CoZnB (Cmcm) (compare: mixture) was studied in BEEF-vdW against the same mixture relaxed again, where its BEEF-vdW decomposition energy ΔEd (compound minus competing-phase mixture) equals 87 meV per atom.
Mo5P3 (P21/m) (compare: mixture) was studied in BEEF-vdW against the same mixture relaxed again, where its BEEF-vdW decomposition energy ΔEd (compound minus competing-phase mixture) equals 21 meV per atom.
Within BEEF-vdW against the same mixture relaxed again, GeRu2O5 (C2/c) (compare: mixture) is found to have a BEEF-vdW decomposition energy ΔEd (compound minus competing-phase mixture) of 123 meV per atom.
Cs4SiBr3 (I-43m) (compare: mixture) was studied in BEEF-vdW against the same mixture relaxed again, where its BEEF-vdW decomposition energy ΔEd (compound minus competing-phase mixture) equals 13 meV per atom.
Within BEEF-vdW against the same mixture, SnS6 (P-1) (compare: mixture) (remark: relaxed again to a c axis 8% longer than its try's) is found to have a BEEF-vdW decomposition energy ΔEd (compound minus competing-phase mixture) of 19 meV per atom.
beta-potassium silanide (Pnma) (compare: mixture) was studied in BEEF-vdW against the same mixture relaxed again (remark: relaxed again to a volume 9% larger than its try's), where its BEEF-vdW decomposition energy ΔEd (compound minus competing-phase mixture) equals 15 meV per atom.
ZnAl2SiN4 (Pmn21) (compare: mixture) was studied in BEEF-vdW against the same mixture relaxed again, where its BEEF-vdW decomposition energy ΔEd (compound minus competing-phase mixture) equals -7 meV per atom.
Within BEEF-vdW against the same mixture relaxed again, Hg2Te (Cmcm) (compare: mixture) (remark: relaxed again to a b axis 22% longer than its try's) is found to have a BEEF-vdW decomposition energy ΔEd (compound minus competing-phase mixture) of 116 meV per atom.
Within BEEF-vdW against the same mixture relaxed again, Hf5C2 (R-3m) (compare: mixture) is found to have a BEEF-vdW decomposition energy ΔEd (compound minus competing-phase mixture) of 28 meV per atom.
CuRuO3 (P-1) (compare: mixture) was studied in BEEF-vdW against the same mixture relaxed again, where its BEEF-vdW decomposition energy ΔEd (compound minus competing-phase mixture) equals 48 meV per atom.
TaMo2C2 (Cmc21) (compare: mixture) was studied in BEEF-vdW against the same mixture relaxed again, where its BEEF-vdW decomposition energy ΔEd (compound minus competing-phase mixture) equals 13 meV per atom.
Within BEEF-vdW against the same mixture relaxed again, Pt3AlO2 (P-3m1) (compare: mixture) is found to have a BEEF-vdW decomposition energy ΔEd (compound minus competing-phase mixture) of 33 meV per atom.
Li3(B2H7)(BH4)2 (Cmmm) (compare: mixture) was studied in BEEF-vdW against the same mixture relaxed again, where its BEEF-vdW decomposition energy ΔEd (compound minus competing-phase mixture) equals 35 meV per atom.
Within BEEF-vdW against the same mixture relaxed again, Sc12Co7B16 (P6/mmm) (compare: mixture) is found to have a BEEF-vdW decomposition energy ΔEd (compound minus competing-phase mixture) of 96 meV per atom.
Within BEEF-vdW against the same mixture relaxed again, SnSb2O7 (C2/c) (compare: mixture) is found to have a BEEF-vdW decomposition energy ΔEd (compound minus competing-phase mixture) of -3 meV per atom.
SrMnGa2O6 (C2/c) (compare: mixture) was studied in BEEF-vdW against the same mixture relaxed again, where its BEEF-vdW decomposition energy ΔEd (compound minus competing-phase mixture) equals 3 meV per atom.